DFT results

Q: What does HSE06-D3(BJ)//r2SCAN+rVV10 give for an inhibitor layer of bis(dimethylamino)dimethylsilane (bound by SiMe2(NMe2)2 + H* → SiC4H12N* + C2H7N) on amorphous SiO2 film surface with an areal OH density of 4.1/nm² (supercell area of 1.45 nm²) (remark: r2SCAN+rVV10 missed its lab check on layers' densities and losses; one patch of a glass that a learned potential made; the slab has a lower form)?
A: The reaction energy per added molecule (from 0 to 0.7 per nm²) is -1.49 eV, the reaction energy per added molecule (from 0.7 to 1.4 per nm²) is -0.83 eV, the reaction energy per added molecule (from 1.4 to 2.1 per nm²) is -1.20 eV and the reaction energy per added molecule (from 2.1 to 2.8 per nm²) is -0.53 eV.

Q: What does r2SCAN+rVV10 give for an inhibitor layer of 1-octanethiol (bound by OctSH → C8H17S* + ½ H2) on bare ruthenium(0001) (supercell area of 1.57 nm²) (remark: this method missed its lab check on layers' densities and losses)?
A: The reaction energy per added molecule (from 0 to 0.6 per nm²) is -3.48 eV, the reaction energy per added molecule (from 0.6 to 1.3 per nm²) is -3.42 eV, the reaction energy per added molecule (from 1.3 to 1.9 per nm²) is -3.05 eV, the reaction energy per added molecule (from 1.9 to 2.5 per nm²) is -2.06 eV, the reaction energy per added molecule (from 2.5 to 3.2 per nm²) is -2.77 eV and the reaction energy per added molecule (from 3.2 to 3.8 per nm²) is -2.74 eV.

Task: estimate the rev-vdW-DF2 result for an ordered monolayer of the amine C18H39N (R-NH2 → RNH2*, R = octadecyl) on clean (100) facet of TiN (remark: not checked against measurements; a small difference, which magnifies errors).
Answer: reaction energy per added molecule (on going from 3.20 to 3.74 per nm², negative if favourable) -2.1 eV and reaction energy per added molecule (on going from 3.74 to 4.48 per nm², negative if favourable) -2.2 eV

Task: estimate the ωB97M-V//r2SCAN+rVV10 result for an inhibitor layer of trichloro(propyl)silane (bound by Si(nPr)Cl3 + H* → SiC3H7Cl2* + HCl) on amorphous Al2O3 with 7.2 OH per nm² (1.11 nm² cell) (remark: r2SCAN+rVV10 missed its lab check on layers' densities and losses; one patch of a glass that a learned potential made; the slab has a lower form).
Answer: reaction energy per added molecule (from 0 to 0.9 per nm²) -1.17 eV, reaction energy per added molecule (from 0.9 to 1.8 per nm²) -1.14 eV, reaction energy per added molecule (from 1.8 to 2.7 per nm²) -0.86 eV and reaction energy per added molecule (from 2.7 to 3.6 per nm²) -0.11 eV

Task: estimate the optB88-vdW on rev-vdW-DF2 geometries result for an ordered monolayer of the phosphonic acid C12H24F3O3P (R-PO(OH)2 → RPO3H* + H*, R = 12,12,12-trifluorododecyl, H* on a surface anion) on clean (111) facet of Cu2O (remark: not checked against measurements; a non-stoichiometric surface may be more stable; a small difference, which magnifies errors; at one density or more, includes a rearrangement of the surface; at one density or more, a proton has passed between the heads, so the equation gives their average form).
Answer: reaction energy per added molecule (on going from 2.15 to 3.23 per nm², negative if favourable) -3.7 eV

Q: What does rev-vdW-DF2//r2SCAN+rVV10 give for an inhibitor layer of (dimethylamino)trimethylsilane (bound by SiMe3(NMe2) → SiC5H14N* + ½ H2) on bare copper(100) (supercell area of 1.01 nm²) (remark: r2SCAN+rVV10 missed its lab check on layers' densities and losses)?
A: The reaction energy per added molecule (from 0 to 1 per nm²) is -0.16 eV.

Q: What does BEEF-vdW on rev-vdW-DF2 geometries give for an ordered monolayer of the thiol C6H5F9S (R-SH → RS* + ½ H2, R = 1H,1H,2H,2H-perfluorohexyl) on (110) face of bare molybdenum (remark: not checked against measurements; a small difference, which magnifies errors)?
A: The reaction energy per added molecule (on going from 2.38 to 2.86 per nm², negative if favourable) is -3.0 eV and the reaction energy per added molecule (on going from 2.86 to 3.58 per nm², negative if favourable) is -2.4 eV.

Task: estimate the BEEF-vdW on rev-vdW-DF2 geometries result for an ordered monolayer of the sulfonic acid C4H10O3S (R-SO3H → RSO3* + H*, R = butyl, H* on a surface anion) on unmodified HfO2(-111) in the monoclinic phase (remark: not checked against measurements; a small difference, which magnifies errors).
Answer: reaction energy per added molecule (on going from 2.29 to 4.58 per nm², negative if favourable) -1.2 eV

Task: estimate the optB88-vdW on rev-vdW-DF2 geometries result for an ordered monolayer of the silanetriol C18H40O3Si (O-H* + R-Si(OH)3 → O-Si(OH)2R* + H2O, R = octadecyl) on β-Si3N4(0001) with OH at 6.0 × 10¹⁴ cm⁻² and NH at 6.0 × 10¹⁴ cm⁻² (remark: not checked against measurements; the silanes aren't cross-linked; a small difference, which magnifies errors).
Answer: reaction energy per added molecule (on going from 2.00 to 4.00 per nm², negative if favourable) -2.2 eV

Task: estimate the rev-vdW-DF2//r2SCAN+rVV10 result for an inhibitor layer of thiophene (bound by thiophene → C4H4S*) on bare tungsten(110) (supercell area of 1.48 nm²) (remark: r2SCAN+rVV10 missed its lab check on layers' densities and losses).
Answer: reaction energy per added molecule (from 0 to 0.7 per nm²) -4.10 eV, reaction energy per added molecule (from 0.7 to 1.3 per nm²) -4.04 eV, reaction energy per added molecule (from 1.3 to 2 per nm²) -4.16 eV, reaction energy per added molecule (from 2 to 2.7 per nm²) -3.08 eV and reaction energy per added molecule (from 2.7 to 3.4 per nm²) -0.39 eV

Task: estimate the BEEF-vdW on rev-vdW-DF2 geometries result for an ordered monolayer of the phosphonic acid C8H19O3P (R-PO(OH)2 → RPO3H* + ½ H2, R = octyl) on (0001) face of bare cobalt (remark: not checked against measurements; a small difference, which magnifies errors).
Answer: reaction energy per added molecule (on going from 3.17 to 3.81 per nm², negative if favourable) -0.8 eV and reaction energy per added molecule (on going from 3.81 to 4.76 per nm², negative if favourable) -2.6 eV

Task: estimate the HSE06-D3(BJ)//r2SCAN+rVV10 result for an inhibitor layer of (dimethylamino)trimethylsilane (bound by SiMe3(NMe2) + H* → SiC3H9* + C2H7N) on amorphous TiO2 film surface with an areal OH density of 4.1/nm² (supercell area of 1.46 nm²) (remark: r2SCAN+rVV10 missed its lab check on layers' densities and losses; one patch of a glass that a learned potential made).
Answer: reaction energy per added molecule (from 0 to 0.7 per nm²) -1.38 eV, reaction energy per added molecule (from 0.7 to 1.4 per nm²) -1.10 eV, reaction energy per added molecule (from 1.4 to 2 per nm²) -1.21 eV, reaction energy per added molecule (from 2 to 2.7 per nm²) -1.01 eV and reaction energy per added molecule (from 2.7 to 3.4 per nm²) -1.08 eV